Simulation summary

GaV4GeC2 [P-6m2] by r2SCAN+D3(BJ) → average volume per atom 11.6 Å³/atom
Co2PdAu6 [C2/m] by PBEsol → heat of formation 0.15 eV atom⁻¹
Pd4Cu3Ga2 [P-3m1], (10-10) surface, 3.6 Å film by HSE06 → calculated energy gap 0.00 eV
Ir2RuSi2 [P-3m1], (11-20)-oriented surface, d_slab = 11.9 Å by OFR2 (remark: doubtful: it includes the strain energy of another functional's geometry) → surface energy 2.31 J m⁻²
NbNiAs [Pnma], (001) surface, 14.4 Å film by HSE06 → calculated energy gap 0.00 eV
RhIr3, thin (111)-oriented layer, film thickness ~9 Å by PBEsol+DMFT → largest local d moment surviving at long times in the paramagnet 0.136 μ_B, highest instantaneous on-site magnetic moment of the d electrons 1.300 μ_B, quasiparticle mass enhancement factor m*/mb 1.045
SnPb3S4 [R-3m], (10-10)-oriented surface, d_slab = 4.8 Å by r2SCAN → surface energy 0.26 J m⁻²
Ti6Rh7Al16 [Fm-3m], neutral Mg interstitial, 29-atom cell by r2SCAN+rVV10 → density of states within about 0.4 eV of the Fermi energy 0.461 states/eV per atom